formula; space group; system; method; result
Ba4Zr3TiO12; P4/mmm; at 8 GPa; r²SCAN+rVV10; electron effective mass 0.74 m_e
As1 Ca1 O6 Sb1; P-31m; on the lattice of SrSbAsO6; GGA-PBEsol; computed band gap E_g 2.6 eV
Au3 Li7; C2/m; on the lattice of Au3Ag7; PET-OMAD-S (machine-learned potential); B_0 25 GPa
Ge2 Pb1 Pt2; P6₃/mmc; -; PET-MAD-S 1.6 (machine-learned potential); "G_VRH 33.99 GPa; Young's modulus E in the Hill approximation 92.02 GPa; stiffness matrix element C11 144.8 GPa; stiffness matrix element C12 84.75 GPa; stiffness matrix element C13 79.39 GPa; stiffness matrix element C33 168.4 GPa"
Ba2 Br6 K1 Tl1; R3; -; LDA; electron effective mass 1.18 m_e
Ca2 Pb4 S3 Se3; P2/m; -; LDA; B_0 62 GPa
Al1 B2 N1 Sb2; P3m1; -; rMS-RPBEl; cell volume per atom 16 Å^3/atom
In1 N2 Zr3; P6₃/mmc; at 4 GPa; GGA-PBEsol; average DOS within approximately ±0.4 eV of the Fermi level 0.475 states/eV per atom
1:2 ordered perovskite barium magnesium tantalum oxide; -; at 6 GPa; HSE06+BSE; refractive index at 589 nm including excitonic effects 2.196
Ni1 O4 Sr2; I4/mmm; spins alternating (101) planes; HSE; computed band gap E_g 0.0 eV
Al1 B4 Cr1 Mn2; Pmmm; -; MACE-MPA-0 (machine-learned potential); formation energy per atom -0.5 eV/atom
Na2 Si1 Te4 Zn1; I-4; -; optB88-vdW+U; electron effective mass 1.15 m_e